An In atom (bonded to 6 O at 2.11 to 2.48 Å) in amorphous InZnO_x (In/Zn = 2/1) (non-defective cell, melt-quench realization 8) was studied in r²SCAN with semicore states (remark: such values missed their lab check, which had only other elements; a learned potential made the glass), where its ¹¹⁵In NQCC (C_Q) equals 173 MHz.